Calculated properties

compound  space group  system  functional  remark  result
W$_{2}$SbAs$_{3}$S$_{4}$  Pc  -  HSE06+D3  -  volume 19.6 Å³/atom
BaZn$_{3}$O$_{4}$  Ama2  -  r2SCAN+rVV10  -  magnetic moment 0.00 μB/atom
Si$_{2}$Sb$_{2}$H$_{7}$  P$\bar{1}$  -  r2SCAN  -  volume 19.0 Å³/atom
Hf$_{6}$Zr$_{10}$Al$_{4}$C$_{13}$S$_{7}$  P3m1  -  r2SCAN  -  formation energy -1.19 eV/atom
Na6WSiS8  I-4  (112) surface  r2SCAN  may be polar  surface energy 0.31 J/m2
HfOSe(110)  P2$_{1}$3  -  r2SCAN  -  surface energy 0.77 J/m2
Hf$_{12}$Re$_{5}$Os$_{4}$Au$_{5}$(001)  P4/mmm  -  r2SCAN  on the second side of (001), next to Au  barrier to splitting adsorbed H2O in r2SCAN 1.22 eV; barrier to splitting gaseous H2O in r2SCAN 0.93 eV; energy of H2O's fragments side by side in r2SCAN 0.32 eV; transition-state energy for splitting H2O in r2SCAN 0.93 eV
Y$_{6}$HfTcSi$_{8}$O$_{28}$(001)  P1  -  r2SCAN  may be polar  surface energy 1.10 J/m2
rocksaline MgWN$_{2}$  -  point defect Li$_\text{Mg}$  a hydrogen-like model (on r2SCAN's band mass)  a hydrogen-like estimate  defect's acceptor level, above the valence-band top 0.03 eV; defect's deepest level, from the nearer band edge 0.03 eV
Nb$_{5}$Se$_{4}$(110)  I4/m  -  RPBE  -  adsorption energy of H by RPBE 0.26 eV; adsorption energy of OH by RPBE -0.55 eV; adsorption energy of H less that of OH by RPBE 0.81 eV
Sc$_{2}$HfN$_{3}$  P$\bar{3}$m1  -  r2SCAN  -  density 7.51 g/cm³; energy above competing phases 45 meV/atom; cohesive energy 6.91 eV/atom; states at Fermi level 0.16 per eV per atom
Ga7Se10  C2  -  derived from HSE06, and from the study of doping limits (r2SCAN+rVV10, against HSE06's band edges)  -  span between the two doping limits 1.40 eV
Ca$_{5}$Mg$_{4}$V$_{6}$O$_{24}$  Fddd  -  HSE06 (on a learned potential's structures, which DFT didn't relax again where its forces were small, with any size correction from that potential's own relaxations, and in HSE06's lattice)  -  migration barrier for interstitial Cu along the easiest path, by HSE06 2.88 eV
AlSi$_{29}$C$_{29}$N  Cm  -  derived from HSE06, and from the study of doping limits (r2SCAN, against HSE06's band edges)  -  span between the two doping limits 2.22 eV
MgNiO$_{3}$  P$\bar{3}$1c  -  r2SCAN+rVV10  -  volume 9.2 Å³/atom
Ga$_{4}$Al$_{2}$SbAs$_{5}$  P3m1  -  HSE06  -  calculated band gap 0.53 eV